r2SCAN+rVV10 gives the ligand transfer F* + CH3COOH → CH3COO* + HF, which hands CH3COO to a top Si atom (originally bonded to 3 O and 1 F) on α-cristobalite SiO2(101) at a surface fluorine density of 4.9 nm⁻² (1.63 nm² slab cell) a r(O-Si) at the TS, bond formed of 1.69 Å, a r(H-F) at the TS, bond formed of 1.04 Å, an interatomic H-O distance in the activated complex (bond cleaved by the reaction) of 1.31 Å, an interatomic F-Si distance in the activated complex (bond cleaved by the reaction) of 2.17 Å and a lower bound for the TS imaginary mode (magnitude) of 132 cm^-1.

rev-vdW-DF2 gives the band of the Co-C stretch of CH bonded to two C and Co (mixed with the skeletal bend at CH bonded to two C and Co; one mode per cell) at the reacting site after the step CoCp(CO)2 → Co(C5H5)(CO)* + CO* on bare (0001)-oriented Ru (1.0 nm² per periodic cell) (remark: not checked against measurements; the product may have lower forms) an IR band intensity per simulation cell (electric field along the surface normal) of 0.1 km/mol.

r²SCAN predicts that a near-interface oxygen vacancy in the HfO2/In-terminated InP(001) stack (3.3 Å into the amorphous HfO2 from interface 1, the upper cation-terminated (001) face of InP against HfO2, at a site bonded to 4 Hf) (remark: one site in one model; one charge is only metastable; the same calculation in HSE06 missed its lab check) has an E_t − E_v (+1/0), InP of 1.71 eV.

PBEsol on HSE06 geometries gives Al on Hf's site next to Y on Hf's site in HfO2 in Pca21 (charge -1, spin 1/2, about C1 symmetry, nucleus: Y with 7 O at 2.13 to 2.56 Å, part of the defect, 2.56 Å from the atom with the most spin) (remark: this charge is never the stable one; the electron may be partly the host's own; the isotropic part lacks core polarization) an isotropic HFCC of ⁸⁹Y of 0.37 MHz and an anisotropic ⁸⁹Y hyperfine parameter b (A∥ = a + 2b) of -1.05 MHz.

LAK + Landauer transport gives Ni on Si sites of the (113) twin boundary in the C54 polymorph of TiSi2 (1.4 solute atoms per nm², axes named a < b < c) (remark: the same calculation in r2SCAN missed its lab check on pure metals' clean boundaries; may not be converged) a Δγ_GB (specific resistance change from the clean GB) of 0.14 fΩ m², a Sharvin-corrected specific resistance of 1.80 fΩ m², an electron reflection coefficient R (mean) of 52.2 % and an area-normalised Landauer conductance, G/A of 0.2892 ×10¹⁵ S/m².

r2SCAN+rVV10//rev-vdW-DF2 predicts that H–H bond breaking (H2* → 2 H*) on Mo(110) at an acac precoverage of 1.7 per nm² (1.75 nm² cell, acac: acetylacetonate) (remark: the same calculation in rev-vdW-DF2 missed its lab check on clean surfaces' barriers; the search may have missed a lower arrangement of the layer) has a forward activation barrier from the adsorbed reactant of 0.13 eV, an activation barrier for the back reaction starting from separately adsorbed products of 1.42 eV and a transition-state level on the energy profile, with the gas-phase reactant as zero of -0.41 eV.

HSE06 predicts that a Mn interstitial in Ge (at the measured lattice, charge +1, spin 2, about C3v symmetry, nucleus: Ge with 4 Ge at 2.43 to 2.44 Å, 5.02 Å from the atom with the most spin, mean of 3 alike) has an integrated spin magnetization in the atom's Voronoi volume of 0.009 electrons, a l = 0 projected spin population in the atom's PAW sphere of 0.002 electrons and a p-projected spin magnetization within the atom's PAW sphere of 0.006 electrons.

rev-vdW-DF2 predicts that WS2, 6 layers, AbA CaC AbA BcB AbA BcB stacking (bottom-up stacking notation, uppercase anions) (remark: not checked against measurements) has an absolute VBM position (referenced to the vacuum above) of -5.386 eV and a CB edge position vs. top vacuum level of -4.345 eV.

PW6B95-D3(BJ)//ωB97X-D3(BJ) gives an intermediate complex in the ligand exchange Pt(CH2CHCH2)2 + AlH3 → PtH(CH2CHCH2) + AlH2(CH2CHCH2) in the gas phase (singlet state, after bond formation but before bond cleavage) (remark: not checked against measurements) an enthalpy at 298 K with respect to the infinitely separated reactants of -129.6 kJ mol⁻¹.

DD-PBE0 on HSE06 geometries gives a substitutional N impurity at the O site next to a substitutional Si impurity at the Ge site in rutile GeO2 (net charge 0, spin state S = 1/2, defect symmetry ~C2v) a net unpaired spin on all germanium atoms combined of -0.01 electrons, a net unpaired spin on all nitrogen atoms combined of 0.89 electrons, a net unpaired spin on all oxygen atoms combined of 0.13 electrons and a net unpaired spin on all silicon atoms combined of -0.01 electrons.

TASK gives N_O + H near the interface of amorphous Al2O3 on amorphous InGaZn4O7 (a-InGaZn4O7 side of interface 1, d = 6.4 Å) (remark: one site in one model; one charge is only metastable; the glass itself may hold the carrier; includes a wider rearrangement of the stack; the same calculation in HSE06 missed its lab check) a +5/+4 CTL referenced to the VBM of amorphous InGaZn4O7 of -0.32 eV.

r2SCAN on HSE06 geometries gives a substitutional Si impurity at the Zr site next to a substitutional Sr impurity at the Zr site in m-ZrO2 (charge -1, spin 1/2, about C1 symmetry, nucleus: Zr with 7 O at 2.03 to 2.24 Å, 2.21 Å from the atom with the most spin) (remark: this charge is never the stable one; the isotropic part lacks core polarization; in a test radical the isotropic part was over 25% off the all-electron value) an axial hyperfine parameter b of ⁹¹Zr (defined by A∥ = a + 2b) of 0.48 MHz.

LC-ωPBE-D3(BJ)/SMD//B3LYP-D4 predicts that the aqueous Si-O bond cleavage of Si(OH)2F-OH by HF plus H3PO4 (associative route in 1 M pre-associated etchant with 3 extra explicit solvent waters) (remark: this method missed its lab check) has a Gibbs free energy barrier at 25 °C (largest rise from the reactants or any preceding minimum) of 46.1 kJ mol⁻¹ and a common logarithm of the transition-state theory (TST) rate per bond per second with 1 molar pre-associated etchant at 25 °C of 4.7.

binary-encounter-Bethe (BEB) theory on G0W0 levels//ωB97X-D3(BJ) gives gaseous dmap (name: 1-dimethylamino-2-propoxyl radical) (remark: not checked against measurements) a Maxwellian EII rate coefficient at kT_e = 2 eV of 4.4e-16 m³/s, a Maxwellian EII rate coefficient at kT_e = 3 eV of 3.4e-15 m³/s, a Maxwellian EII rate coefficient at kT_e = 5 eV of 2.2e-14 m³/s and a Maxwellian EII rate coefficient at kT_e = 10 eV of 1.2e-13 m³/s.

RPBE on rescaled r2SCAN geometries predicts that a self-supporting film (orientation (01-12), thickness 1.06 nm) of Pt2Al3 in P-3m1, no. 164 (number of atomic layers N = 15) has a DOS at E_F of 0.294 states/(eV atom).

r²SCAN gives P on Si's site with added H near the interface of Si4O5N2 on Si(001) (1.0 Å into the Si from interface 1) (remark: one site in one model; this method missed its lab check) an oxygen-hydrogen bond length, charge state 0 of 0.980 Å, an oxygen–hydrogen harmonic stretching wavenumber, charge state 0 of 3351 cm^-1, an anharmonic O–H stretch-mode frequency at charge state 0 of 3026 cm^-1, a harmonic O-D stretching-mode wavenumber in the 0 charge state of 2439 cm^-1 and an O-D local vibrational mode (LVM) frequency with anharmonic correction, charge state 0 of 2269 cm^-1.